Simulation summary

Formula & System & Functional & Remark & O 1s binding energy relative to the average for oxygen in the defect-free film [eV] \\
\hline
a-InGaZnO₄ (cooling rate 270 K/ps) & O atom (neighbours Zn at 1.88 Å (which has 4 O), In at 2.15 Å (5 O), In at 2.21 Å (6 O), In at 2.49 Å (6 O)), defect-free, melt-quenched sample 4 & HSE06 ΔSCF on r2SCAN geometries & not checked against measurements; a learned potential made the glass & -0.42 \\